Relaxed structures from a DFT study of these cases:
- H2 adsorbed on a full inhibitor layer of N,N-dimethylaniline (bound by PhNMe2 → C8H10N* + ½ H2; 1.9 per nm²) on bare Ru(0001)
- the reaction C8H10N* + H2 → PhNMe2 + H* at a full inhibitor layer of N,N-dimethylaniline (bound by PhNMe2 → C8H10N* + ½ H2; 1.9 per nm²) on bare Ru(0001)

They can include metastable forms and reference structures, such as a clean host or a free molecule. Learned potentials proposed many of the starting structures, and made any amorphous part.

A slab (C16H21N2Ru100), relaxed in r2SCAN+rVV10 with the first 50 atoms held:
139
Lattice="13.485 0 0 -6.7425 11.6784 0 0 0 27.5" pbc="T T F"
Ru 0 1.557 6
Ru 2.697 1.557 6
Ru 5.394 1.557 6
Ru 8.091 1.557 6
Ru 10.788 1.557 6
Ru -1.348 3.893 6
Ru 1.348 3.893 6
Ru 4.045 3.893 6
Ru 6.742 3.893 6
Ru 9.44 3.893 6
Ru -2.697 6.228 6
Ru 0 6.228 6
Ru 2.697 6.228 6
Ru 5.394 6.228 6
Ru 8.091 6.228 6
Ru -4.045 8.564 6
Ru -1.348 8.564 6
Ru 1.348 8.564 6
Ru 4.045 8.564 6
Ru 6.742 8.564 6
Ru -5.394 10.9 6
Ru -2.697 10.9 6
Ru 0 10.9 6
Ru 2.697 10.9 6
Ru 5.394 10.9 6
Ru 1.348 0.779 8.126
Ru 4.045 0.779 8.126
Ru 6.742 0.779 8.126
Ru 9.44 0.779 8.126
Ru 12.136 0.779 8.126
Ru 0 3.114 8.126
Ru 2.697 3.114 8.126
Ru 5.394 3.114 8.126
Ru 8.091 3.114 8.126
Ru 10.788 3.114 8.126
Ru -1.348 5.45 8.126
Ru 1.348 5.45 8.126
Ru 4.045 5.45 8.126
Ru 6.742 5.45 8.126
Ru 9.44 5.45 8.126
Ru -2.697 7.786 8.126
Ru 0 7.786 8.126
Ru 2.697 7.786 8.126
Ru 5.394 7.786 8.126
Ru 8.091 7.786 8.126
Ru -4.045 10.121 8.126
Ru -1.348 10.121 8.126
Ru 1.348 10.121 8.126
Ru 4.045 10.121 8.126
Ru 6.742 10.121 8.126
Ru 8.091 1.534 10.239
Ru -0.009 1.556 10.221
Ru 2.702 1.571 10.232
Ru 5.406 1.562 10.239
Ru 10.788 1.554 10.244
Ru 1.34 3.903 10.238
Ru 6.741 3.9 10.247
Ru 9.435 3.872 10.221
Ru -2.674 6.246 10.236
Ru 5.398 6.232 10.239
Ru 8.07 6.239 10.235
Ru -1.338 8.57 10.236
Ru -5.391 10.893 10.243
Ru -2.698 10.889 10.245
Ru -1.357 3.889 10.25
Ru 4.042 3.89 10.256
Ru 0.014 6.233 10.267
Ru 2.693 6.227 10.254
Ru -4.045 8.561 10.253
Ru 1.356 8.564 10.252
Ru 4.042 8.563 10.251
Ru 6.753 8.563 10.279
Ru 0.004 10.898 10.254
Ru 2.703 10.885 10.261
Ru 5.393 10.895 10.252
Ru 6.74 0.736 12.282
Ru 9.431 0.727 12.292
Ru 12.106 0.749 12.29
Ru 1.316 0.768 12.287
Ru 4.081 0.775 12.309
Ru 8.066 3.039 12.342
Ru 5.394 3.132 12.279
Ru 10.744 3.107 12.331
Ru 9.485 5.44 12.259
Ru -1.33 5.491 12.28
Ru 1.371 5.497 12.314
Ru 4.094 5.476 12.284
Ru 0.019 7.782 12.305
Ru 2.706 7.779 12.306
Ru 5.354 7.777 12.327
Ru -1.307 10.118 12.284
Ru 1.354 10.117 12.309
Ru 4.056 10.118 12.304
Ru 6.73 10.132 12.316
Ru -4.016 10.186 12.349
Ru -0.047 3.125 12.368
Ru 2.719 3.166 12.374
Ru 6.746 5.411 12.362
Ru -2.696 7.797 12.353
Ru 8.141 7.762 12.429
H 6.717 8.575 13.345
C 8.893 5.686 14.348
C -3.479 10.816 14.346
N 3.596 0.575 14.438
C 1.143 0.996 14.428
C 2.49 1.48 14.396
C 0.058 1.962 14.42
C 10.131 3.465 14.409
C 1.677 3.817 14.423
C 10.105 4.926 14.369
C 7.586 5.021 14.383
C -3.221 7.702 14.415
C 8.827 2.818 14.464
C 2.766 2.895 14.501
C 0.304 3.362 14.489
C 7.622 3.564 14.472
N 8.9 7.132 14.476
H -2.454 5.418 14.644
H -2.551 10.311 14.63
H -0.917 1.587 14.728
H 1.878 4.848 14.716
H 0.934 0.014 14.832
H 8.79 1.785 14.802
H 6.72 3.076 14.827
H 3.709 3.241 14.898
H -0.438 4.028 14.914
H -3.289 8.68 14.865
H 10.91 3.023 15.029
H 6.799 5.494 14.967
H -2.517 7.128 15.025
H -4.245 10.547 15.087
H 5.471 0.201 15.259
H 4.966 1.882 15.39
C 4.622 0.854 15.458
H 7.083 7.338 15.551
C 8.126 7.636 15.628
H 8.162 8.723 15.602
H 4.218 0.659 16.458
H 8.562 7.269 16.564
